Calculated properties

When GeTe2 (P42/nmc) (no spin) is calculated with r2SCAN+D4, the calculated electronic band gap is 0.00 eV. Experimentally, GeTe2 (phase not stated) has an optical gap of 0.84 eV (film, annealed at 80 °C, partly crystallised, Tauc plot).

When Li2PbMgSn2O8 (P43212) is calculated with r²SCAN, the volume per atom is 12.3 A^3/atom.

When Ta6Os (I4/mmm) is calculated with r²SCAN, the net spin moment is 0.00 Bohr magnetons per atom.

When Ra2Pa2O7 (Imma) is calculated with r²SCAN, the surface energy of the most stable (001) termination is 0.90 J m-2.

We ran r²SCAN on LiZn6Mo16TcO56 (P1) (remark: the magnetic order is undecided) and found that its maximum magnetic moment on an individual atom is 2.10 μB.

When CoPt2 (C2/m) is calculated with r²SCAN, the calculated electronic band gap is 0.00 eV.

We ran r²SCAN on LaAgPd5ThS8 (Pmmm) and found that its D_calc is 6.67 g cm⁻³, its energy above the convex hull of competing phases is 19 meV per atom, its cohesive energy Ec is 4.65 eV per atom and its density of states at the Fermi level is 0.21 per eV per atom.

We ran r2SCAN+rVV10 on HgSn9Se18 (R3m) and found that its volume per atom is 29.0 A^3/atom.

When Ta3NbMn4Co8Sb8 (C2) is calculated with r²SCAN, the volume per atom is 17.1 A^3/atom.

When HgPaF7 (P21/m) is calculated with r2SCAN+rVV10, the formation energy per atom is -3.23 eV per atom.

We ran r²SCAN on the (100) surface of NaCuSnTeSe (Pnma) and found that its γ_surf is 0.20 J m-2.

We ran r²SCAN on a (010) slab of calcium metatantalate (Pmc21) and found that its γ_surf is 1.34 J m-2.

When BeGeAs2 (Pna21) is calculated with r²SCAN, the modulus of rigidity (G) is 58 GPa and the Young modulus is 139 GPa.

We ran an estimate of Ce³⁺'s light (r2SCAN+U ΔSCF and a learned potential's force constants, scaled to measurement) on CaLuYO4 (Pnma) and found that its estimated photon energy of 5d → 4f emission from trivalent cerium is 2.03 eV.

We ran r2SCANh on La4Ti3O12 (P21/c) and found that its net spin moment is 0.00 Bohr magnetons per atom.

When MgFe6Sn6 (Immm) is calculated with r²SCAN, the compression modulus is 99 GPa.

When SrSc2Zr2Sb2S (I4/mmm) is calculated with r²SCAN, the compression modulus is 77 GPa.

When Co2Sc3AlO8 (P4332) is calculated with r2SCAN+U, the modulus of rigidity (G) is 79 GPa and the Young modulus is 206 GPa.

When a (111) slab of full-Heusler Fe2NbAl (Fm-3m) (spin-restricted) is calculated with r²SCAN (remark: may be polar), the γ_surf is 3.52 J m-2.

When a (010) slab of monoclinic lanthanum niobate is calculated with r²SCAN, the ionization potential is 7.15 eV.

When Cs2Mg5(BF4)12 (P-1) is calculated with r²SCAN, the modulus of rigidity (G) is 5 GPa and the Young modulus is 12 GPa.

We ran r²SCAN on TiTa2WP4 (Pmm2) and found that its compression modulus is 204 GPa.

We ran r²SCAN on Ta10C9 (C2/m) and found that its D_calc is 14.42 g cm⁻³, its energy above the convex hull of competing phases is 2 meV per atom, its cohesive energy Ec is 8.50 eV per atom and its density of states at the Fermi level is 0.31 per eV per atom.

When EuAg23MgRh7F48 (P1) is calculated with r²SCAN, the modulus of rigidity (G) is 11 GPa and the Young modulus is 31 GPa.